We ran r²SCAN on W3MoO12 [I4mm] and found that its calculated smallest direct gap is 0.720 eV.
When ZrVN₂ [P4/mmm] is calculated with WC (remark: doubtful), the magnetic moment is 0.23 μB per atom.
When Al₃SbAs₂ [P3m1] (-1.5% biaxial strain in the (0001) plane) is calculated with LDA, the volume is 23.7 Å³ per atom.
When MoCrB₄ [P6/mmm] (+2.25% uniaxial strain along [1-100], other dimensions held) is calculated with GGA-PBEsol, the calculated band gap is 0.00 eV.
We ran GGA-PBEsol on HfVSe₄ [P2/m] (+1.5% biaxial strain in the (100) plane, other dimensions held) and found that its largest spin moment on one atom is 1.589 μB.
When AgCuIn₂S₄ [I-4] is calculated with r²SCAN, the calculated smallest direct gap is 0.448 eV.
We ran GGA-PBEsol on Pb₂In₂O₅ [Ima2] and found that its electron effective mass is 0.41 electron masses.
We ran r²SCAN on Mg2Cd6S3Se5 [Cm] and found that its shortest distance from S to its first shell of neighbours is 2.440 Å and its longest distance from S to its first shell of neighbours is 2.577 Å.